Calculated properties

r2SCAN+U run on InMoO4 [P21/c] finished: hole effective mass at 9° from the c axis = 2.5 m₀, hole effective mass along b = 4.8 m₀, hole eff. mass (9° from bc-plane normal) = 5.9 m₀
r2SCAN run on PdAu2Ga8 [C2/m] finished: average QTAIM atomic volume of Pd = 19.8 Å^3, average QTAIM atomic volume of Au = 23.0 Å^3, average QTAIM atomic volume of Ga = 16.2 Å^3
r2SCAN run on La2Au5Al5 [Pmmm] finished: average QTAIM atomic volume of La = 22.0 Å^3, average QTAIM atomic volume of Au = 26.1 Å^3, average QTAIM atomic volume of Al = 12.6 Å^3
r2SCAN run on NiZn [C2/m] finished: ωp = 5.67 eV, r.m.s. Fermi speed = 5.50 ×10⁵ m/s, λ × ρ0 = 9.08 ×10⁻¹⁶ Ω m², minimum plasma frequency = 5.18 eV, ωp,max = 6.49 eV, resistivity × MFP along the best axis = 7.95 ×10⁻¹⁶ Ω m²
r2SCAN run on NaTiF5 [C2/c] finished: energy above the convex hull = 1 meV atom⁻¹, cohesive energy = 4.97 eV atom⁻¹, density ρ = 2.72 g/cm³
r2SCAN run on Pd5In [Cmmm] finished: real relative permittivity (n² − k²) at 633 nm = -10, imaginary part of the dielectric constant at a wavelength of 633 nm = 17
r2SCAN+U shifted to the HSE06 gap run on nickel gallate (NiGa2O4) [Imma] finished: refractive index extrapolated to infinite wavelength = 1.93, electronic contribution to the dielectric constant = 3.72, refractive index at 589 nm = 1.97, zero-frequency electronic birefringence Δn(0) = 0.019, birefringence (λ = 589 nm) = 0.025, Abbe coefficient = 34
r2SCAN run on Pd12GeBi3 [P4/mmm] finished: 4d-projected local density of states at the Fermi level per eV per palladium atom = 0.52, 4s-projected local density of states at the Fermi level per eV per germanium atom = 0.050, 4p-projected local density of states at the Fermi level per eV per germanium atom = 0.39, 6s-projected local density of states at the Fermi level per eV per bismuth atom = 0.056, 6p-projected local density of states at the Fermi level per eV per bismuth atom = 1.02